Computed values

According to AM05, orthorhombic Sn$_2$Pb$_3$Si$_3$ [No. 38] (+1.5% (001) biaxial strain) (remark: doubtful: the k-mesh, or the interpolation on it, may be too coarse) has a density of states within about 0.2 eV of the Fermi energy of 0.142 states/eV per atom.
At the HSE06+D3 level, trigonal In$_5$Ga$_3$Se$_7$S [No. 156] (at p = 0.5 GPa) shows a calculated bandgap energy of 1.30 eV.